First-principles data

reaction CH3OH* → CH3* + OH* on Rh(111) precovered with 1.9 (MeCp) per nm², lateral cell area: 1.57 nm²
functional: rev-vdW-DF2
remark: this method missed its lab check on clean surfaces' barriers
activation barrier from the adsorbed reactant: 1.95 eV
reverse activation barrier from the separately adsorbed products: 2.17 eV
energy of the transition state relative to the gas-phase reactant: 1.44 eV